Computed values

(110)-oriented intermetallic Au3Ag2 surface in I4/mmm, d_slab = 4.0 Å by DFT-HSE06 → electronic DOS in a window of about ±0.2 eV centered on the Fermi energy 0.196 states/eV per atom
(110)-oriented intermetallic Hf2Au3 surface in I4/mmm, d_slab = 7.3 Å by DFT-HSE06 (remark: doubtful: it includes the strain energy of another functional's geometry) → surface energy 1.45 J m-2
(010)-oriented intermetallic VIr5 surface in Cmmm, d_slab = 11.4 Å by r²SCAN+SOC → electronic DOS in a window of about ±0.2 eV centered on the Fermi energy 0.808 states/eV per atom
intermetallic Pt8In in I4/mmm by MACE-MPA-0 (machine-learned potential) → C44 67.74 GPa, ν_VRH 0.389, longitudinal acoustic velocity (polycrystalline average) 3.913 km s⁻¹, shear sound speed (polycrystalline) 1.666 km s⁻¹, Debye characteristic temperature from elastic data 222.2 K